Co$_{8}$NiIr (#156) by DFT (PBEsol) => unit-cell edge length a 2.519 Å, c-axis lattice parameter 19.87 Å, density ρ 10.98 g/cm^3, average nearest-neighbour interatomic distance 2.429 Å
TiVSi (#129) by LAK => enthalpy of formation -0.68 eV/atom